| Crystal | Space group | Method | Remark | Mean altermagnetic splitting in HSE06 [eV] |
|---|---|---|---|---|
| Fe2CrBr6 | Pnnm | a study of an altermagnet's splitting in HSE06 (with r²SCAN+U+rVV10's k-mesh correction) | from a coarse k-mesh | 0.071 |